{"formula": "a-InGaZnO4 (cooling rate 270 K/ps)", "case": "O atom (bonded to 1 In and 2 Ga at 1.85 to 2.15 Å), defect-free, quenched sample 1", "xc": "r2SCAN meta-GGA", "remark": "such values missed their lab check; a learned potential made the glass", "oxygen-17 quadrupolar coupling C_Q [MHz]": 6.42, "EFG tensor asymmetry": 0.39}